DFT results

amorphous oxide with a metal composition of In:Ga:Zn = 5:1:3, Zn atom (bonded to 4 O; to 5 O without the defect; 3.64 Å from the defect) at an O vacancy (charge +2; the missing O was bonded to 1 In, 1 Ga and 1 Zn; nearest metals Ga at 1.8 Å, Zn at 2.1 Å, In at 2.4 Å, Zn at 3.3 Å and In at 3.4 Å) / LAK on r2SCAN geometries (remark: such values missed their lab check; a learned potential made the glass) / zinc-67 quadrupolar coupling C_Q 25.7 MHz
Ga-Zn-O in the amorphous phase (Ga:Zn at. ratio 5:1), Zn atom (bonded to 4 O at 1.95 to 2.10 Å), non-defective cell, melt-quench realization 7 / HSE06 on r2SCAN geometries (remark: such values missed their lab check; a learned potential made the glass; the sign means little, as η is near 1) / zinc-67 quadrupolar coupling C_Q 17.9 MHz
amorphous oxide with a metal composition of In:Ga:Zn = 3:1:2, Zn atom (bonded to 5 O; 3.78 Å from the defect) (the higher in coupling of 2 such) at an O vacancy with one H 2.8 Å away (charge -1; as H on metal; the missing O was bonded to 2 In, 1 Ga and 1 Zn; the metals nearest to the vacant site are In at 1.5 Å, In at 2.1 Å, Zn at 2.2 Å, Ga at 2.2 Å and Ga at 3.4 Å) / HSE06 on r2SCAN geometries (remark: such values missed their lab check; a learned potential made the glass; metals trap two of the electrons, and in HSE06 such forms are almost never as stable as charge +1) / zinc-67 quadrupolar coupling C_Q -24.8 MHz
Ga-Zn-O in the amorphous phase (Ga:Zn at. ratio 1:5), Zn atom (bonded to 4 O; 2.45 Å from the defect) at interstitial H (charge +1; as a hydroxyl; nearest metals Zn at 2.4 Å, Zn at 2.4 Å, Zn at 2.5 Å, Zn at 2.5 Å and Zn at 2.7 Å) / LAK on r2SCAN geometries (remark: such values missed their lab check; a learned potential made the glass) / zinc-67 quadrupolar coupling C_Q -18.9 MHz
In-Zn-O in the amorphous phase (In:Zn at. ratio 1:2), Zn atom (bonded to 4 O and 1 H; to 5 O without the defect; 1.91 Å from the defect) at an O vacancy holding two H (charge +2; as one H on metal and a hydroxyl; the missing O was bonded to 2 In and 2 Zn; nearest metals In at 2.1 Å, Zn at 2.1 Å, Zn at 2.4 Å, In at 2.8 Å and Zn at 3.0 Å) / LAK on r2SCAN geometries (remark: such values missed their lab check; a learned potential made the glass) / zinc-67 quadrupolar coupling C_Q 9.1 MHz
amorphous Ga-Zn oxide (Ga:Zn = 1:1), Zn atom (bonded to 4 O; 2.69 Å from the defect) at interstitial H (charge -1; as H on metal; nearest metals Ga at 1.6 Å, Zn at 1.7 Å, Zn at 2.7 Å, Ga at 2.7 Å and Ga at 3.2 Å) / HSE06 on r2SCAN geometries (remark: such values missed their lab check; a learned potential made the glass; usually not the lowest form at this charge; includes a lasting rearrangement of the glass) / zinc-67 quadrupolar coupling C_Q -31.2 MHz
In-Zn-O in the amorphous phase (In:Zn at. ratio 1:3), Zn atom (bonded to 4 O at 2.01 to 2.06 Å), non-defective cell, melt-quench realization 5 / HSE06 on r2SCAN geometries (remark: such values missed their lab check; a learned potential made the glass) / zinc-67 quadrupolar coupling C_Q 17.5 MHz
amorphous In-Ga-Zn oxide (In:Ga:Zn = 5:1:6), Zn atom (bonded to 4 O at 1.93 to 2.03 Å), defect-free, quenched sample 7 / r2SCAN meta-GGA (remark: such values missed their lab check; a learned potential made the glass) / zinc-67 quadrupolar coupling C_Q 22.3 MHz / η (EFG) 0.77
In-Zn-O in the amorphous phase (In:Zn at. ratio 1:5), Zn atom (bonded to 3 O; to 4 O without the defect; 1.75 Å from the defect) at an O vacancy (charge 0; the missing O was bonded to 1 In and 3 Zn; nearest metals Zn at 1.7 Å, In at 1.8 Å, Zn at 2.1 Å, Zn at 2.2 Å and Zn at 3.2 Å) / r2SCAN meta-GGA (remark: such values missed their lab check; a learned potential made the glass; includes a lasting rearrangement of the glass) / zinc-67 quadrupolar coupling C_Q -15.5 MHz / η (EFG) 0.56
amorphous oxide with a metal composition of In:Ga:Zn = 1:2:1, Zn atom (bonded to 4 O at 1.95 to 2.06 Å), non-defective cell, melt-quench realization 8 / HSE06 on r2SCAN geometries (remark: such values missed their lab check; a learned potential made the glass; the sign means little, as η is near 1) / zinc-67 quadrupolar coupling C_Q -22.3 MHz
amorphous oxide with a metal composition of In:Ga:Zn = 1:3:2, Zn atom (bonded to 4 O; 3.44 Å from the defect) at an O vacancy holding two H (charge 0; as two H on metals; the missing O was bonded to 2 Ga and 2 Zn; nearest metals Zn at 1.9 Å, Ga at 2.0 Å, Ga at 2.1 Å, Zn at 2.4 Å and Zn at 3.4 Å) / r2SCAN meta-GGA (remark: such values missed their lab check; a learned potential made the glass) / zinc-67 quadrupolar coupling C_Q 27.2 MHz / η (EFG) 0.72
amorphous In-Ga-Zn oxide (In:Ga:Zn = 1:1:2), Zn atom (neighbours O at 1.99, 1.99 and 2.02 Å; H at 1.66 Å; nearest metal Zn at 2.66 Å; 1.66 Å from the defect) at an O vacancy holding one H (charge -1; as H on metal; the missing O was bonded to 2 Ga and 1 Zn; nearest metals Ga at 1.5 Å, Ga at 1.7 Å, Zn at 2.1 Å, Zn at 3.2 Å and Zn at 3.4 Å) / r2SCAN meta-GGA (remark: such values missed their lab check; a learned potential made the glass; metals trap two of the electrons, and in HSE06 such forms are almost never as stable as charge +1) / zinc-67 quadrupolar coupling C_Q 19.8 MHz / η (EFG) 0.81
Ga-Zn-O in the amorphous phase (Ga:Zn at. ratio 1:2), Zn atom (bonded to 4 O at 1.92 to 2.22 Å), non-defective cell, melt-quench realization 6 / r2SCAN meta-GGA (remark: such values missed their lab check; a learned potential made the glass) / zinc-67 quadrupolar coupling C_Q 26.1 MHz / η (EFG) 0.83
amorphous oxide with a metal composition of In:Ga:Zn = 2:1:2, Zn atom (bonded to 4 O; to 5 O without the defect; 3.31 Å from the defect) at interstitial H (charge -1; as a hydroxyl; nearest metals Ga at 2.3 Å, Zn at 2.4 Å, In at 2.9 Å, Zn at 3.1 Å and In at 3.3 Å) / HSE06 on r2SCAN geometries (remark: such values missed their lab check; a learned potential made the glass; the structure isn't a minimum in HSE06; metals trap two of the electrons, and in HSE06 such forms are almost never as stable as charge +1; includes a lasting rearrangement of the glass) / zinc-67 quadrupolar coupling C_Q -16.6 MHz
amorphous oxide with a metal composition of In:Ga:Zn = 3:2:1, Zn atom (bonded to 4 O; 3.37 Å from the defect) at interstitial H (charge -1; as a hydroxyl; nearest metals Ga at 2.4 Å, Ga at 2.5 Å, In at 2.6 Å, In at 2.9 Å and Ga at 3.3 Å) / r2SCAN meta-GGA (remark: such values missed their lab check; a learned potential made the glass; metals trap two of the electrons, and in HSE06 such forms are almost never as stable as charge +1) / zinc-67 quadrupolar coupling C_Q 29.1 MHz / η (EFG) 0.61
amorphous In-Zn oxide (In:Zn = 1:1), Zn atom (bonded to 4 O; 2.51 Å from the defect) at an O vacancy with one H 4.2 Å away (charge +1; as H on metal; the missing O was bonded to 3 In and 1 Zn; the metals nearest to the vacant site are In at 2.0 Å, In at 2.3 Å, In at 2.5 Å, Zn at 2.6 Å and Zn at 2.6 Å) / r2SCAN meta-GGA (remark: such values missed their lab check; a learned potential made the glass) / zinc-67 quadrupolar coupling C_Q 40.2 MHz / η (EFG) 0.06